We ran RPBE on the Σ51 (117)[1-10] symmetric tilt grain boundary in CsCl-type IrAl (remark: not checked against measurements) and found that its separation energy is 3.46 J m-2.